First-principles data

rev-vdW-DF2 gives the band of the wag of NH2 bonded to Si (3 modes per cell) at the reacting site before the step N-H* + SiMe3(NMe2) → N-SiMe3* + HNMe2 on dimerized Si(100)-(2×1) slab with one Si–NH2 and one Si–H bond per dimer (all Si–NH2 on the same side of the row) (simulation cell of 1.2 nm²) (remark: not checked against measurements) an absolute IR intensity A per cell (E-field perpendicular to the surface) of 140 km/mol.

r2SCAN+rVV10 predicts that the band of the bend of NH bonded to two Si (the 3rd highest in wavenumber of 3 such; one mode per cell) at the reacting site after the step N-H* + HfBr4 → N-HfBr3* + HBr on β-Si3N4(0001) with NH2 and NH coverages of 6.0 and 6.0 nm⁻² (simulation cell of 1.5 nm²) (remark: not checked against measurements; the product may have lower forms) has an absolute IR intensity A per cell (E-field perpendicular to the surface) of 1.3 km/mol.

DFT (PBEsol) gives the band of the O-H stretch of hydrogen-bonded OH bonded to Si (the higher in wavenumber of 2 such; one mode per cell) at the reacting site before the step Ge-O-H* + Hf(NMe2)4 → Ge-O-Hf(NMe2)3* + HNMe2 (earlier: GeCl4 binds at O-H and loses Cl as HCl, then H2O replaces the grafted group's Cl with OH, releasing HCl (three times)) on α-cristobalite SiO2(101) with 4.9 single silanols per nm² (1.6 nm² cell) (remark: not checked against measurements; rough, from few k-points) an infrared band strength per cell, summed over the two in-plane axes of 530 km/mol.

DFT (PBEsol) predicts that the band of the twist of NH2 bonded to Ga and Hf (mixed with the rock of NH2 bonded to Ga; one mode per cell) at the reacting site after the step N-H* + HfCl4 → N-HfCl3* + HCl on GaN(10-10), with one NH2 on each top Ga and one H on each top N (1.0 nm² cell) (remark: not checked against measurements; the product may have lower forms; rough, from few k-points) has an infrared band strength per cell, summed over the two in-plane axes of 68 km/mol.

r2SCAN+rVV10 gives the band of the Mo-O stretch of O bonded to Hf and Mo (one mode per cell) at the reacting site before the step O-H* + O-MoO2Cl* → (O)2MoO2* + HCl (earlier: MoO2Cl2 binds at O-H and loses Cl as HCl) on hydroxylated m-HfO2(001) (7.6 μ-OH per nm²) (simulation cell of 1.1 nm²) (remark: not checked against measurements) an absolute IR intensity A per cell (E-field perpendicular to the surface) of 20 km/mol.

rev-vdW-DF2 predicts that the band of the wag of CH2 bonded to C and two Mo (mixed with the wag of CH2 bonded to C and three Mo; one mode per cell) at the reacting site after the step Et* → CH2=CH2* + H* (earlier: Et is adsorbed alone) on pristine Mo(110) (simulation cell of 1.1 nm²) (remark: not checked against measurements; the product may have lower forms) has an absolute IR intensity A per cell (E-field perpendicular to the surface) of 3.1 km/mol.

rev-vdW-DF2 predicts that the band of the symmetric Rh-C stretch of CH3 bonded to two Rh (one mode per cell) at the reacting site after the step AlMe3 → AlMe2* + Me* on pristine Rh(111) (simulation cell of 1.0 nm²) (remark: not checked against measurements; the product may have lower forms) has an absolute IR intensity A per cell (E-field perpendicular to the surface) of 0.2 km/mol.

r2SCAN+rVV10 predicts that the band of the Zn-O stretch of O bonded to Ga, In and Zn (mixed with the In-O stretch of O bonded to Ga, In and Zn; skeletal bend at Ga bonded to five O; one mode per cell) at the reacting site before the step O-H* + O-ZnEt* → (O)2Zn* + C2H6 (earlier: ZnEt2 binds at O-H and loses Et as C2H6) on amorphous InGaZnO4 with 6.9 OH per nm² (1.2 nm² cell) (remark: not checked against measurements; one small patch, and a learned potential made the glass) has an absolute IR intensity A per cell (E-field perpendicular to the surface) of 92 km/mol.

rev-vdW-DF2 gives the band of the rock of CH3 bonded to N (the highest in wavenumber of 4 such; one mode per cell) at the reacting site after the step SiMe3(NMe2) → SiMe3* + NMe2* on pristine Cu(110) (simulation cell of 1.1 nm²) (remark: not checked against measurements; the product may have lower forms) an absolute IR intensity A per cell (E-field perpendicular to the surface) of 0.7 km/mol.

DFT (PBEsol) predicts that the band of the bend of OH bonded to two La (the highest in wavenumber of 3 such; one mode per cell) at the reacting site before the step O-H* + MoO2Cl2 → O-MoO2Cl* + HCl on hydroxylated hexagonal La2O3(0001), with 10.0 OH per nm² (1.2 nm² cell) (remark: not checked against measurements; one of several forms of this termination) has an absolute IR intensity A per cell (E-field perpendicular to the surface) of 1.4 km/mol.

rev-vdW-DF2 predicts that the band of the Mo-Cl stretch of Cl bonded to Mo (mixed with the skeletal bend at Mo bonded to Cl and three O; one mode per cell) at the reacting site after the step O-H* + MoO2Cl2 → O-MoO2Cl* + HCl on GaAs(110) surface with each top-layer Ga capped by one OH and each top-layer As by one H (simulation cell of 1.4 nm²) (remark: not checked against measurements; the product may have lower forms) has an absolute IR intensity A per cell (E-field perpendicular to the surface) of 30 km/mol.

DFT (PBEsol) predicts that the band of the O-H stretch of OH bonded to two Al (the higher in wavenumber of 2 such; 3 modes per cell) at the reacting site before the step O-H* + Si(nPr)Cl3 → O-Si(nPr)Cl2* + HCl on hydroxylated α-Al2O3(0001) slab bearing 15.3 bridging OH per square nanometer of surface (simulation cell of 1.4 nm²) (remark: not checked against measurements; rough, from few k-points) has an infrared band strength per cell, summed over the two in-plane axes of 14 km/mol.

DFT (PBEsol) predicts that the band of the bend of GeH bonded to three Ge (4 modes per cell) at the reacting site after the step B2H6(g) → BH3* + BH3(g) (at two bonded surface atoms (bare Ge and bare Ge)) on otherwise hydrogen-covered germanium (110) face (simulation cell of 1.4 nm²) (remark: not checked against measurements; the product may have lower forms) has an absolute IR intensity A per cell (E-field perpendicular to the surface) of 1.4 km/mol.

rev-vdW-DF2 gives the band of the antisymmetric Ga-N stretch of N bonded to two C and two Ga (mixed with the skeletal bend at N bonded to two C and two Ga; skeletal bend at Ga bonded to N and three O; one mode per cell) at the reacting site after the step SiMe3(NMe2) → SiMe3* + NMe2* on pristine β-Ga2O3(010) (simulation cell of 1.4 nm²) (remark: not checked against measurements; the product may have lower forms) an absolute IR intensity A per cell (E-field perpendicular to the surface) of 2.4 km/mol.

rev-vdW-DF2 gives the band of the bend of CH bonded to two C and Co (the 5th highest in wavenumber of 6 such; 2 modes per cell) at the reacting site after the step CoCp(CO)2 → Co(C5H5)(CO)* + CO* on pristine Ru(0001) (simulation cell of 1.0 nm²) (remark: not checked against measurements; the product may have lower forms) an absolute IR intensity A per cell (E-field perpendicular to the surface) of 0.3 km/mol.

rev-vdW-DF2 predicts that the band of the bend of CH bonded to two C and Co (mixed with the C-C stretch of CH bonded to two C and Co; the 3rd highest in wavenumber of 6 such; 2 modes per cell) at the reacting site after the step CoCp(CO)2 → Co(C5H5)(CO)* + CO* on pristine Ir(111) (simulation cell of 1.0 nm²) (remark: not checked against measurements; the product may have lower forms) has an absolute IR intensity A per cell (E-field perpendicular to the surface) of 0.7 km/mol.